Q: What does r²SCAN+U give for trigonal LaMnSbO6 (P312)?
A: The incompressibility is 150 GPa.

Q: What does r2SCAN give for orthorhombic YPdGa2 (Cmcm)?
A: The incompressibility is 107 GPa.